Compound, System, Theory, Remark, Core-level C 1s binding-energy shift (relative to C bonded to 3 H and C in gaseous Ti(OiPr)4) [eV]
bare monoclinic ZrO2(-111), "C atom (in C3H7O; bonded to 3 H and C; one of 2 alike) of reacted Ti(OiPr)4 (split into C9H21O3Ti (on O and Zr) and C3H7O (on Zr)), coverage 0.56 per nm²", PBEsol ΔSCF on r²SCAN+rVV10 geometries, not checked against measurements; other products may be lower, -0.68